Calculated properties

At the DFT-r2SCAN level, AlP₂ in P6/mmm shows a cell volume per atom of 15 Å3/atom.
In experiments on unstrained Mg2Si (Fm-3m), the smallest direct gap is 2.17 eV. At the HSE03 level, cubic Mg₂Si (+2.4% uniaxial strain along [111]) shows a calculated E_g^dir of 2.150 eV.